| Compound | System | Method | Remark | Result |
|---|---|---|---|---|
| Mn-doped antipolar orthorhombic Pbca Hf₀.₅Zr₀.₅O₂ with 6.25% Mn on the cation sites and 3.12% charge-compensating O vacancies on the O sites | unstressed, disorder represented by a single Hf₁₅Zr₁₅Mn₂O₆₂ quasirandom cell | r²SCAN+rVV10 | - | unit-cell volume per cation site 33.33 Å3; total spin magnetic moment per cell, from a ferromagnetic starting configuration 10 μB |
| amorphous SiO2 with 4.1 OH per nm² | reaction O-[C4H12NSi]* + HfCl4 → O-HfCl3* + [C4H12NSi]Cl at a full inhibitor layer of bis(dimethylamino)dimethylsilane (bound by SiMe2(NMe2)2 + H* → SiC4H12N* + C2H7N; 2.1 per nm²), less one molecule per cell,, 1.45 nm² cell, gas at 10 Pa | transition-state theory on optB88-vdW//r²SCAN+rVV10 | not checked against measurements; one patch of a glass that a learned potential made; the reference layer relaxed to a lower form; the slab has a lower form; with estimated vibrations | decadic logarithm of the rate coefficient in s⁻¹ for reaction out of the adsorbed state at 250 °C -2.8 |
| amorphous phase of In-Ga-Zn-O with 1:2:1 cation stoichiometry | In atom (bonded to 5 O; 3.45 Å from the defect) at an O vacancy holding two H (charge 0; as two H on metals; the missing O was bonded to 1 In, 2 Ga and 1 Zn; nearest metals Zn at 1.9 Å, Ga at 2.0 Å, In at 2.2 Å, Ga at 3.0 Å and Ga at 3.2 Å) | DFT (r2SCAN) | not checked against measurements; a learned potential made the glass; includes a lasting rearrangement of the glass; with the core hole its sign may differ | In 1s binding energy shift in the initial-state approximation, relative to the In mean in the pristine film -0.04 eV; initial-state contribution to the In 1s binding energy shift, referenced to the same atom with no defect present 0.02 eV |
| Sr impurity replacing Zr at the 180° DW on (010) in the polar o-phase (Pca2_1) of ZrO₂ | defect at (0, 0, 0) of the nonpolar prototype cell, charge state -2, one per 54 Å² of a Pbca-type wall that reverses the tetragonal pattern, keeps polar-layer registry and moves with O crossing the cation plane | HSE06 on r²SCAN+rVV10 geometries | not checked against measurements; uncorrected for its images' field, which can attract the wall | easier-direction activation barrier for a domain-wall step across the defect 0.807 eV; barrier to the wall stepping through the defect in the less favourable direction 0.864 eV; highest overall energy barrier for domain-wall motion past the defect in the easier direction 0.885 eV; largest overall uphill energy for the domain wall to get past the defect, harder of the two directions 0.961 eV |